The reaction O-H* + HfI4 → O-HfI3* + HI on amorphous TiO2 film surface with an areal OH density of 4.1/nm² (1.46 nm² cell, gas at 10 Pa) was studied in transition-state theory on HSE06-D3(BJ)//r²SCAN+rVV10 (remark: r2SCAN+rVV10 missed its lab check on sticking probabilities; one patch of a glass that a learned potential made), where its log10 of the net rate per site in s⁻¹ at 150 °C, ignoring competing reactions equals 3.9, its log10 of the net rate per site in s⁻¹ at 250 °C, ignoring competing reactions equals 3.9, its log10 of the net rate per site in s⁻¹ at 350 °C, ignoring competing reactions equals 3.9 and its log10 of the net rate per site in s⁻¹ at 450 °C, ignoring competing reactions equals 3.9.